When Cl on O's site next to Ge on Zr's site in monoclinic ZrO2 [P21/c] (charge -1, on the O site with 3 Zr at 2.05 to 2.16 Å, atom: Ge with 4 O at 1.92 to 2.32 Å and 1 Cl at 2.49 Å, part of the defect) is calculated with PBEsol ΔSCF on r²SCAN geometries (remark: such values missed their lab check), the Ge 2p XPS chemical shift vs. Ge on the Zr site (q = 0) is -1.63 eV.
We ran r²SCAN+rVV10 on InMe3 adsorbed on chlorinated α-Al2O3(0001), with 5.1 terminal Cl and 5.1 bridging OH per nm² (coverage 0.73 per nm², intact) (remark: at best metastable, as a reacted form is lower in r2SCAN+rVV10) and found that its net charge of the adsorbed species by Bader partitioning is 0.05 e and its vacuum-level change caused by the adsorbate is -0.47 eV.
When the reaction Ir(acac)(CO)2* → Ir(CH3C(O)CC(CH3)O)(CO)2* + H* on Ir(211) precovered with 1.6 acac per nm² (1.82 nm² cell, acac: acetylacetonate) is calculated with harmonic transition-state theory on RPBE//rev-vdW-DF2 (remark: the layer has a lower arrangement that the search missed; the layer rearranges into a higher form than its reference, and a lower one may exist; the search may have missed a lower arrangement of the layer; may be too fast, as any rise to the separated fragments isn't counted), the log10(reaction probability per collision from the gas) at 300 °C, site blocking by the layer ignored is -1.4.
We ran r²SCAN+rVV10 on the reaction O-Pd(acac)* + H2 → O-PdH* + Hacac (co-reactant's ligand exchange; following O-H* + Pd(acac)2 → O-Pd(acac)* + Hacac; the grafted Pd is bonded to one O and one OH of the surface) on α-cristobalite SiO2(101) with 4.9 single silanols per nm² (1.63 nm² cell) (remark: so low a frequency is only rough) and found that its TS imaginary frequency (lower bound) is 153 cm⁻¹.